Calculated properties

trigonal Ga3AlP2Sb2 [P3m1, No. 156], same cell size and shape as Ga3AlP2As2 by PW91 => density of states within about 0.2 eV of the Fermi level 0.083 states/eV per atom
La2AgGaSb4 [P-4m2] by LAK => density of states within about 0.2 eV of the Fermi level 0.342 states/eV per atom